Calculated properties

monoclinic Al3 As1 P1 Sb1 (Cm, no. 8) was studied in PET-OMAD-S (machine-learned potential), where its bulk modulus B equals 65 GPa.
Within optB88-vdW, a neutral Si-site vacancy (site 1 of 2) in orthorhombic ordered Sn<sub>0.25</sub>Si<sub>0.75</sub>O<sub>2</sub> (Cmmm, no. 65) (24-atom supercell) is found to have a total spin magnetic moment of the cell of 3.96 μ_B and a largest atomic spin magnetic moment of 0.552 μ_B.